{"formula": "HfMoNi6", "sg": "P-6m2", "case": "Co substituting for Ni (site 1 of 2), 1 in 18", "xc": "r2SCAN", "DOS near E_F (about ±0.4 eV) [states/eV per atom]": 0.719}
{"formula": "Hf2ZrIrN", "sg": "Cmcm", "xc": "r2SCAN", "DOS near E_F (about ±0.4 eV) [states/eV per atom]": 0.460}
{"formula": "ScGe2", "sg": "Cmcm", "case": "As substituting for Ge (next to 2 Ge and 6 Sc), 1 in 36", "xc": "r2SCAN", "remark": "doubtful", "DOS near E_F (about ±0.4 eV) [states/eV per atom]": 0.353}
{"formula": "ScHf2ZrN4", "sg": "P2/m", "case": "C substituting for N (next to 3 Hf, 1 Sc and 2 Zr), 1 in 16", "xc": "PBEsol", "DOS near E_F (about ±0.4 eV) [states/eV per atom]": 0.275}
{"formula": "Sc8P3S4", "sg": "C2/m", "case": "As substituting for P (site 2 of 2), 1 in 6", "xc": "OFR2", "DOS near E_F (about ±0.4 eV) [states/eV per atom]": 0.422}
{"formula": "SrRu2BGe2", "sg": "P4/mmm", "xc": "PBEsol", "DOS near E_F (about ±0.4 eV) [states/eV per atom]": 0.395}
{"formula": "Sr3NbAl2O9", "sg": "P-3m1", "case": "neutral Sr vacancy defect (Vac(Sr)) (site 2 of 2), periodic cell with 45 atoms", "xc": "r2SCAN-L", "DOS near E_F (about ±0.4 eV) [states/eV per atom]": 0.459}
{"formula": "Ru6IrAg", "sg": "P4/mmm", "case": "Cu dopant on an Ag site (Cu(Ag)), substituted fraction x = 1/4", "xc": "HSE12", "DOS near E_F (about ±0.4 eV) [states/eV per atom]": 0.772}